formula & system & theory & remark & log10 of the first-order rate constant for reaction of the adsorbed species, in s⁻¹, at 250 °C \\
\hline
amorphous HfO2 with 6.7 OH per nm² & reaction [C4H9S]* + HfCp2Me2 → Me* + [C4H9S]Hf(C5H5)2Me (HfCp2Me2 = bis(cyclopentadienyl)dimethylhafnium) at a full inhibitor layer of butanethiol (bound by BuSH + OH* → C4H9S* + H2O; 3.3 per nm²), less one molecule per cell,, 1.19 nm² cell, gas at 10 Pa & transition-state theory on HSE06-D3(BJ)//r²SCAN+rVV10 & not checked against measurements; an unconfirmed saddle; one patch of a glass that a learned potential made; with estimated vibrations & 0.4 \\